DFT results

formula & space group & case & method & remark & result \\
\hline
HfZr6N7 & C2/m & neutral Zr vacancy (site 1 of 3), 28-atom cell & r2SCAN & - & near-Fermi-level density of states (DOS, window half-width ≈ 0.4 eV) 0.278 states/eV per atom \\
C2 Ga1 Zr4 & Cmcm, orthorhombic & - & MS-PBEl & - & near-Fermi-level density of states (DOS, window half-width ≈ 0.4 eV) 0.490 states/eV per atom \\
Mg3Y2LuIr2Au & Amm2 & - & r2SCAN-L & - & near-Fermi-level density of states (DOS, window half-width ≈ 0.4 eV) 0.600 states/eV per atom \\
Ni1 Pd3 Se6 & R3, rhombohedral & S incorporated on the Se sublattice (site 1 of 2), substitution level 1/24 & r2SCAN+rVV10 & doubtful & near-Fermi-level density of states (DOS, window half-width ≈ 0.4 eV) 0.474 states/eV per atom \\
CaSn2 & R-3m & In substituting for Sn (6-fold site), 25% In & PBEsol & - & near-Fermi-level density of states (DOS, window half-width ≈ 0.4 eV) 0.379 states/eV per atom \\
Co1 Pd6 Zn1 & P4/mmm, tetragonal & - & r2SCAN+rVV10 & - & near-Fermi-level density of states (DOS, window half-width ≈ 0.4 eV) 0.866 states/eV per atom; spin polarisation near the Fermi level -23.37 %; largest atomic spin magnetic moment 2.299 μB \\
Ag6 Sn2 Sr1 & P4/mmm, tetragonal & Pb incorporated on the Ag sublattice (14-fold site), substitution level 1/24 & r2SCAN & - & near-Fermi-level density of states (DOS, window half-width ≈ 0.4 eV) 0.282 states/eV per atom \\
C15 NbCo2 & Fd-3m & Sb substituting for Co, 25% Sb & WC & - & near-Fermi-level density of states (DOS, window half-width ≈ 0.4 eV) 1.310 states/eV per atom \\
Ta3W3SiGe2 & P-6 & - & r2SCAN & - & near-Fermi-level density of states (DOS, window half-width ≈ 0.4 eV) 0.370 states/eV per atom; energy relative to the composition-weighted average of TaWSi and TaWGe in their P-62m forms 19.11 meV/atom \\
Co6 Mo1 Ti1 & P4/mmm, tetragonal & neutral antisite Ti on the Co sublattice (next to 8 Co and 4 Ti), supercell size: 32 atoms & HSE06 & - & near-Fermi-level density of states (DOS, window half-width ≈ 0.4 eV) 0.378 states/eV per atom \\
Sc3Pt2Ag3 & P31m & neutral Ag-on-Pt antisite, 24-atom cell & HSE06 & - & near-Fermi-level density of states (DOS, window half-width ≈ 0.4 eV) 0.483 states/eV per atom \\
P1 Pb3 Zr5 & P63/mcm, hexagonal & neutral missing Zr atom (8-fold site), supercell size: 36 atoms & PBEsol & - & near-Fermi-level density of states (DOS, window half-width ≈ 0.4 eV) 0.598 states/eV per atom \\
Ir1 Ni3 Se8 & - & neutral antisite Ir on the Ni sublattice in a sheet, supercell size: 36 atoms & PBEsol & - & near-Fermi-level density of states (DOS, window half-width ≈ 0.4 eV) 0.516 states/eV per atom \\
Pd1 V2 & Fd-3m, cubic & neutral interstitial N atom, supercell size: 24 atoms & HSE06 & - & near-Fermi-level density of states (DOS, window half-width ≈ 0.4 eV) 0.612 states/eV per atom \\
hcp Fe & P63/mmc & Sc substituting for Fe, 1 in 36 & r2SCAN & - & near-Fermi-level density of states (DOS, window half-width ≈ 0.4 eV) 0.976 states/eV per atom; spin polarisation near the Fermi level -69.95 %; net spin magnetic moment per cell 96.29 μB; largest atomic spin magnetic moment 2.913 μB \\
ZrTiZn4Al10 & P-1 & - & r2SCAN & - & near-Fermi-level density of states (DOS, window half-width ≈ 0.4 eV) 0.308 states/eV per atom; energy relative to the composition-weighted average of TiZn2Al5 and ZrZn2Al5 in their C2/m forms 6.954 meV/atom \\
Hf3 Se4 Te4 Zr1 & P3m1, trigonal & Sb incorporated on the Te sublattice (site 2 of 4), substitution level 1/12 & optB88-vdW & - & near-Fermi-level density of states (DOS, window half-width ≈ 0.4 eV) 0.277 states/eV per atom \\
Mo1 Re1 S8 W2 & Imm2, orthorhombic & neutral missing S atom (site 1 of 4), supercell size: 24 atoms & r2SCAN+rVV10 & - & near-Fermi-level density of states (DOS, window half-width ≈ 0.4 eV) 0.165 states/eV per atom \\
Ti3Co4Zn & R-3m & Hf substituting for Ti (14-fold site), 1 in 12 & r2SCAN+rVV10 & - & near-Fermi-level density of states (DOS, window half-width ≈ 0.4 eV) 0.410 states/eV per atom; spin polarisation near the Fermi level 56.80 %; net spin magnetic moment per cell 8.062 μB; largest atomic spin magnetic moment 1.151 μB \\
Ag5 Pt7 & Pmm2, orthorhombic & neutral missing Pt atom (site 2 of 5), supercell size: 36 atoms & OFR2 & - & near-Fermi-level density of states (DOS, window half-width ≈ 0.4 eV) 0.727 states/eV per atom \\
CsCl-type PdIn & - & Y incorporated on the In sublattice, substitution level 1/16 & r2SCAN+SOC & - & near-Fermi-level density of states (DOS, window half-width ≈ 0.4 eV) 0.331 states/eV per atom \\
Hf2 N2 Ti1 Zr1 & Amm2, orthorhombic & - & r2SCAN & - & near-Fermi-level density of states (DOS, window half-width ≈ 0.4 eV) 0.429 states/eV per atom \\
Rh1 V7 & I4/mmm, tetragonal & Cr incorporated on the vanadium sublattice (next to 1 Rh and 13 V), substitution level 1/28 & PBEsol & - & near-Fermi-level density of states (DOS, window half-width ≈ 0.4 eV) 0.934 states/eV per atom \\
Ga4N3As & Pm & neutral Ga vacancy (site 7 of 8), 32-atom cell & WC & - & near-Fermi-level density of states (DOS, window half-width ≈ 0.4 eV) 0.099 states/eV per atom \\
Co1 Cu4 Ni3 & P4mm, tetragonal & Cd incorporated on the Cu sublattice (site 2 of 3), substitution level 1/16 & r2SCAN+rVV10 & - & near-Fermi-level density of states (DOS, window half-width ≈ 0.4 eV) 0.640 states/eV per atom; spin polarisation near the Fermi level -52.21 %; net spin magnetic moment per cell 14.46 μB; largest atomic spin magnetic moment 2.005 μB \\
Al4 Cu1 Ni1 & P-3m1, trigonal & neutral missing Cu atom, supercell size: 24 atoms & LAK & - & near-Fermi-level density of states (DOS, window half-width ≈ 0.4 eV) 0.363 states/eV per atom \\
Nb1 Pt1 S8 Sn2 & P2/m, monoclinic & - & LDA & - & near-Fermi-level density of states (DOS, window half-width ≈ 0.4 eV) 0.295 states/eV per atom \\
Y8CSe3S4 & R-3m & neutral Y interstitial, 32-atom cell & LDA & - & near-Fermi-level density of states (DOS, window half-width ≈ 0.4 eV) 0.420 states/eV per atom \\
Ag3 Pd1 & Pmmn, orthorhombic & neutral antisite Pd on the Ag sublattice (site 2 of 2), supercell size: 32 atoms & r2SCAN & - & near-Fermi-level density of states (DOS, window half-width ≈ 0.4 eV) 0.263 states/eV per atom \\
Ag1 Au1 Ca2 & Fm-3m, cubic & Cu incorporated on the Au sublattice, substitution level 1/8 & rMS-RPBEl & - & near-Fermi-level density of states (DOS, window half-width ≈ 0.4 eV) 0.609 states/eV per atom \\
Al1 Cu1 Pt2 & I4/mmm, tetragonal & Sn incorporated on the Al sublattice, substitution level 1/8 & mBEEF & - & near-Fermi-level density of states (DOS, window half-width ≈ 0.4 eV) 0.245 states/eV per atom \\
Pt1 S1 Se1 & R-3m, rhombohedral & vanadium incorporated on the Pt sublattice, substitution level 1/8 & rVV10 & doubtful: the moment doesn't fit the electron count, so bands are partly filled on this k-mesh & near-Fermi-level density of states (DOS, window half-width ≈ 0.4 eV) 0.255 states/eV per atom; spin polarisation near the Fermi level 39.10 %; net spin magnetic moment per cell 1.221 μB; largest atomic spin magnetic moment 1.291 μB \\